a ferroelectric Pca2_1 Hf0.5Zr0.5O2(111) film sandwiched between Ru(0001) electrodes under short-circuit conditions (6 cation planes thick, ordered alloy, hcp Ru strained to fit the film, abrupt single-domain model, polarization counted from cubic fluorite, polarized from bottom to top, with one added O atom in the top electrode, one per 45 Å², neutral cell, planes counted from the interface that the polarization points away from) was studied in r²SCAN+rVV10 (remark: not checked against measurements), where its Fermi-level-referenced band shift from the defect at cation plane 1 equals 0.00 eV, its Fermi-level-referenced band shift from the defect at cation plane 2 equals -0.02 eV, its Fermi-level-referenced band shift from the defect at cation plane 3 equals -0.04 eV, its Fermi-level-referenced band shift from the defect at cation plane 4 equals -0.06 eV, its Fermi-level-referenced band shift from the defect at cation plane 5 equals -0.06 eV and its Fermi-level-referenced band shift from the defect at cation plane 6 equals -0.06 eV.

Within r²SCAN+rVV10, a polar Pca2_1 Hf0.5Zr0.5O2(001) slab between the O faces of two IrO2(100) electrodes shorted together (8 cation planes thick, ordered alloy, rutile IrO2 strained to fit the film, abrupt single-domain model, polarization counted from cubic fluorite, polarized from bottom to top, with one O moved from the film's outermost layer into the electrode at the bottom interface, one per 79 Å², neutral cell, planes counted from the interface that the polarization points away from) (remark: not checked against measurements; the defect is spread over several sites; the film became distorted at an interface) is found to have a Fermi-level-referenced band shift from the defect at cation plane 1 of -0.22 eV, a Fermi-level-referenced band shift from the defect at cation plane 2 of -0.41 eV, a Fermi-level-referenced band shift from the defect at cation plane 3 of -0.37 eV, a Fermi-level-referenced band shift from the defect at cation plane 4 of -0.25 eV, a Fermi-level-referenced band shift from the defect at cation plane 5 of -0.22 eV and a Fermi-level-referenced band shift from the defect at cation plane 6 of -0.17 eV.